Simulation summary

Calculations on a defect pair of a Cl dopant on an O site and a Zr dopant on an Al site in α-alumina (charge 0, spin 1, about C1 symmetry, nucleus: O with 3 Al at 1.82 to 1.95 Å and 1 Zr at 2.31 Å, 2.31 Å from the atom with the most spin) with PBEsol on HSE06 geometries (remark: the ground state is unsure; the sign means little, as η is near 1) yield a ¹⁷O NQCC of 2.51 MHz.